DFT results

DLPNO-CCSD(T)/CBS//B3LYP-D4 plus ωB97M-V/SMD solvation gives the rupture of the Si–N bond of SiH3–NHSiH3 (a model compound for polysilazane or hydrogen-rich nitride) by the combined action of HF and H3O⁺ in aqueous media (microsolvated by 3 additional H2O, c(preassociated etchant) = 1 mol/L, associative path) (remark: this method missed its lab check; the change with temperature is unreliable; ωB97M-V's Si-N barriers are far below those from measured etch rates) a decadic logarithm of the Eyring–Polanyi rate per bond in s⁻¹ at 80 °C with the pre-formed etchant complex at 1 mol dm⁻³ of 7.6.
PBE0-D3(BJ)/SMD//B3LYP-D4 predicts that hydrolysis of the Ge–Ge bond in the SiGe cluster model Ge(SiH3)2(OH)-GeH3 in aqueous solution (model with 3 extra explicit waters, reacting associatively in pure water) (remark: this method missed its lab check; the change with temperature is unreliable; ωB97M-V's barriers for Ge and SiGe are far above those from measured etch rates) has a log10 of the reaction rate per bond in 1/s from the Eyring equation for pure water at 80 °C of -9.5 and a log10 of the reaction rate per bond in 1/s from the Eyring equation for pure water at 160 °C of -6.9.